formula & case & theory & remark & Ni-C distance in the transition state (breaking bond) [Å] & C-H distance in the transition state (forming bond) [Å] & magnitude of the transition state's imaginary frequency (rigid slab) [cm-1] & net Bader charge on the adsorbate in the transition state [e] & zero-point correction to the forward barrier [eV] \\
\hline
reaction Ni(CH2CHCH2)(Cp)* + H* → Ni(CH2CHCH2)* + CpH* on Ni-terminated δ-Ni2Si(100) (axes b < a < c) precovered with 7.6 H per nm² & in-plane cell area 1.05 nm² & rev-vdW-DF2 & the layer rearranges into a higher form than its reference, and a lower one may exist; the barrier may be too low, as DFT didn't follow the whole path; DFT didn't follow the whole path & 2.07 & 1.46 & 690 & -0.48 & -0.04 \\